Computed values

| Formula | Symmetry | Case | Functional | Remark | Result |
|---|---|---|---|---|---|
| cubic GaAs | - | sulfur–gallium complex (SAs–GaAs), defect charge of -1 | r²SCAN | such values missed their lab check, which had only other elements; one k-point can split like atoms by about 0.3 eV | defect-induced change in the 2p binding energy of one gallium atom 1.4 Å from the center of the defect (initial-state model, relative to the perfect crystal) -0.55 eV; defect-induced change in the 2p binding energy of one gallium atom 2.0 Å from the center of the defect (initial-state model, relative to the perfect crystal) -2.30 eV; mean Ga 2p BE shift vs. defect-free bulk in the initial-state approximation (2 atoms 3.1 Å from the defect centre, lower-valued of 2 groups at this distance) -1.01 eV; mean Ga 2p BE shift vs. defect-free bulk in the initial-state approximation (2 atoms 3.1 Å from the defect centre, higher-valued of 2 groups at this distance) 0.30 eV; Ga 2p binding energy shift from the defect-free crystal in the initial-state approximation, for one atom 4.2 Å from the defect centre (lower value of 2 site types at this distance) -0.97 eV; Ga 2p BE(defective) − BE(pristine), initial state only, single atom, higher-valued of 2 kinds of site at 4.2 Å from the defect centre 0.31 eV |
| beta-Ga2O3 | C2/m | tin–lithium complex (SnGa–LiGa), Ga site (6 × O, 1.94–2.07 Å), q = -1 | r²SCAN | such values missed their lab check, which had only other elements | defect-induced change in the 2p binding energy of one gallium atom 2.8 Å from the center of the defect (initial-state model, relative to the perfect crystal) -0.44 eV; defect-induced change in the 2p binding energy of one gallium atom 4.0 Å from the center of the defect (initial-state model, relative to the perfect crystal) -0.63 eV; defect-induced change in the 2p binding energy of one gallium atom 4.4 Å from the center of the defect (initial-state model, relative to the perfect crystal) -0.73 eV; defect-induced change in the 2p binding energy of one gallium atom 4.7 Å from the center of the defect (initial-state model, relative to the perfect crystal) -0.05 eV |
| wurtzite GaN | - | vacancy–cadmium complex (VN–CdGa), defect charge of 0 | r²SCAN | such values missed their lab check, which had only other elements | initial-state Ga 2p BE shift vs. the perfect crystal (avg. of 2 atoms, 2.3 Å from defect center) 0.67 eV; defect-induced change in the 2p binding energy of one gallium atom 2.4 Å from the center of the defect (initial-state model, relative to the perfect crystal) 0.72 eV; defect-induced change in the 2p binding energy of one gallium atom 3.1 Å from the center of the defect (initial-state model, relative to the perfect crystal) -0.14 eV |
| zinc-blende GaP | F-43m | Cd on Ga's site next to a vacancy of P, charge -2 | r²SCAN | such values missed their lab check, which had only other elements; one k-point can split like atoms by about 0.3 eV | mean Ga 2p BE shift vs. defect-free bulk in the initial-state approximation (2 atoms 4.1 Å from the defect centre, lower-valued of 2 groups at this distance) -0.72 eV; mean Ga 2p BE shift vs. defect-free bulk in the initial-state approximation (2 atoms 4.1 Å from the defect centre, higher-valued of 2 groups at this distance) -0.64 eV; defect-induced change in the 2p binding energy of one phosphorus atom 4.3 Å from the center of the defect (initial-state model, relative to the perfect crystal) -0.49 eV; initial-state P 2p BE shift vs. the perfect crystal (avg. of 2 atoms, 4.6 Å from defect center) -0.49 eV |